Calculations on monoclinic CuO2Sc [C2/m] with r2SCAN meta-GGA yield a median of the optical transition energies of 6.209 eV.